DFT results

[PBEsol] HfGa (space group P-6m2, no. 187): formation energy from the elements = -0.3 eV/atom
[PBEsol] CdMnTe2 (space group Pmmm), +3.6% shear strain between [010] and [100]: magnetic moment = 0.0 μB/atom
[PET-OMat-S (machine-learned potential)] rhombohedral GeTe, under biaxial strain of -2% in the (0001) plane (remark: without LO-TO splitting): top zone-centre optical mode = 158 cm⁻¹; vs observed: unstrained GeTe (rhombohedral, R3m): highest zone-centre phonon 122 cm⁻¹ (A1 mode, Raman)
[SevenNet-l3i5 (machine-learned potential)] Cu2In2HfSnO8 (space group Imm2, no. 44): formation energy from the elements = -1.5 eV/atom
[PBEsol] Na2LiSc3S6 (space group P2/m, no. 10) (remark: doubtful: the gap is so narrow that the bands may be crossed or inverted): calculated E_gap = 0.0 eV
[r²SCAN+rVV10] ordered Sn0.75Ge0.25Se (space group Pm, no. 6), under biaxial strain of +1% in the (001) plane: longest center-to-vertex distance in the Sn coordination polyhedron = 2.794 angstrom, ε⊥ (normal to the (001) plane) = -0.552 %
[PBEsol] Ce2YScO6 (space group P3m1, no. 156), shear strain of +4.5% between the [0001] and [1-100] directions: calculated E_gap = 0.0 eV
[PBE] Mn2PI (space group Cm, no. 8), uniaxial strain ε = -3% along [100]: unit-cell parameter a = 6.484 angstrom, length of lattice vector b = 3.859 angstrom, cell parameter along the c axis = 6.730 angstrom, volumetric mass density = 5.568 g/cc, mean nearest-neighbor separation = 2.548 angstrom, minimum distance from I to its nearest neighbors = 3.014 angstrom
[PW91] ordered Ca0.5Sr0.5SnO3 (space group Fm-3m, no. 225): VRH Poisson's ratio = 0.256, speed of sound (longitudinal, polycrystalline) = 6.897 km s⁻¹, S-wave velocity of the polycrystalline material = 3.949 km s⁻¹, θD from the mean sound velocity = 546.3 K
[LDA] MnAu (space group Pm-3m, no. 221), at the lattice parameters of MnZn: magnetic moment = 0.0 μB/atom
[PET-OMAD-S (machine-learned potential)] LiBe2CdGe (space group P4/nmm, no. 129): cell volume per atom = 15 Å³/atom
[PBEsol] YSc2GaN4 (space group C2/m, no. 12): cell volume per atom = 12 Å³/atom